Calculated properties

wurtzite-type GaN with Sc substituting 33.3% of the cations in c-axis-oriented columns, σ = 0, Ga₃₂Sc₁₆N₄₈ supercell
functional: DFT (PBEsol)
remark: not checked against measurements
piezoelectrically stiffened longitudinal sound velocity along the c axis: 7.12 km/s

wurtzite AlN with Mg on 12.5% of the cation sites and Sn on 12.5% of the cation sites, stress-free, one quasi-random Al36Mg6Sn6N48 cell
functional: DFT (PBEsol)
piezoelectrically stiffened longitudinal sound velocity along the c axis: 9.16 km/s